With HSE06, we obtain for AgFe4MnSe8 in F-43m, No. 216 (remark: not the ground state) a theoretical band-gap energy of 0.00 eV.
With PBEsol, we obtain for La4Zn3 in R-3, No. 148 a theoretical band-gap energy of 0.00 eV.
Calculations on Hf2VIn in P4/mmm, No. 123 (-0.5% (001) biaxial strain) with PBEsol+DMFT yield a theoretical band-gap energy of 0.00 eV.
With r2SCAN, we obtain for Ruddlesden–Popper K2NiF4 (remark: not the ground state) a theoretical band-gap energy of 2.55 eV.
With PBEsol, we obtain for Au2InSn in R-3m, No. 166 a theoretical band-gap energy of 0.00 eV.
Calculations on Sc2Pd2Pb in P4/mbm, No. 127 (+3% (110) biaxial strain) with HSE06 yield a theoretical band-gap energy of 0.00 eV.
With HSE06, we obtain for NaLiWO4 in I-4 a theoretical band-gap energy of 6.62 eV.
Calculations on Y2Mn3OsSi4 in P-4m2, No. 115 with HSE06 yield a theoretical band-gap energy of 0.00 eV.
Calculations on Hf4TiS5Se5 in P3m1, No. 156 (+2% (0001) biaxial strain) with r2SCANh yield a theoretical band-gap energy of 0.94 eV.
Calculations on Sc2CoGaGe in C2/m, No. 12 (uniaxial [100] strain of -3%) with HSE06 yield a theoretical band-gap energy of 0.00 eV.
With PBEsol, we obtain for BaMgAg2Nb2O8 in P-3, No. 147 (lattice fixed to that of BaMgAg2As2O8) a theoretical band-gap energy of 2.46 eV.
With PBEsol, we obtain for Pt2NiZn in I4/mmm, No. 139 (ferromagnetic configuration) a theoretical band-gap energy of 0.00 eV.
Calculations on Cs2AgRhCl6 in Fm-3m, No. 225 (lattice fixed to that of Rb2AgRhCl6) with LDA yield a theoretical band-gap energy of 0.36 eV.
With B3LYP, we obtain for BaPb2 in Pnma, No. 62 (remark: doubtful) a theoretical band-gap energy of 0.71 eV.
Calculations on BeAg2GeSe4 in Aem2 with revTPSS yield a theoretical band-gap energy of 0.00 eV.
With HSE03, we obtain for LiHg2InSe2S2 in P-4, No. 81 a theoretical band-gap energy of 1.34 eV.
With HSE06, we obtain for Hf8Ni4As3P in Cm, No. 8 (-0.75% (001) biaxial strain) a theoretical band-gap energy of 0.00 eV.
Calculations on Ni6CuAu in P2/m, No. 10 with LAK yield a theoretical band-gap energy of 0.00 eV.
With HSE03, we obtain for RbCd4Bi3 in P4/mmm a theoretical band-gap energy of 0.00 eV.
With r2SCAN+D3(BJ), we obtain for LaAuSTe in R-3m, No. 166 a theoretical band-gap energy of 0.00 eV.
With B3LYP, we obtain for SrBiO3 in P2_1/c, No. 14 (applied [100]–[010] shear of +2.25%) a theoretical band-gap energy of 1.85 eV.
With HSE06+D3(BJ), we obtain for V2ReS6 in Cm a theoretical band-gap energy of 0.00 eV.
Calculations on Ge5MoRh4 in P4/mmm, No. 123 with HSE06 yield a theoretical band-gap energy of 0.00 eV.
Calculations on CrCo7 in P4/mmm, No. 123 (-1.5% (001) biaxial strain) with PBEsol+DMFT yield a theoretical band-gap energy of 0.00 eV.
Calculations on WNi7 in I4/mmm, No. 139 with HSE06 yield a theoretical band-gap energy of 0.00 eV.
Calculations on WF4 in I4/mmm with r2SCAN+rVV10 yield a theoretical band-gap energy of 0.00 eV.
With r2SCANh, we obtain for Cd2Hg2SeTe3 in Amm2, No. 38 a theoretical band-gap energy of 0.49 eV.
Calculations on SrGe2I6 in C2/m, No. 12 (-1% (001) biaxial strain) with B3LYP yield a theoretical band-gap energy of 3.37 eV.
Calculations on rocksalt MgO with HSE06+D3(BJ) yield a theoretical band-gap energy of 6.39 eV. Experiment gives MgO (Fm-3m) a band gap of 7.8 eV (direct).
With HSE03+SOC, we obtain for Cs2NaZnF6 in Fm-3m (-1% biaxial strain in the (111) plane) a theoretical band-gap energy of 0.00 eV.
With HSE06, we obtain for In2Al2NAs3 in Amm2, No. 38 (applied [100]–[001] shear of +6.75%) a theoretical band-gap energy of 0.00 eV.
With HSE06, we obtain for wurtz-stannite Cu2ZnGeSe4 (lattice fixed to that of Cu2ZnSiSe4) a theoretical band-gap energy of 1.08 eV. Measurements on unstrained Cu2ZnGeSe4 (phase not stated) find a band gap of 1.63 eV (direct).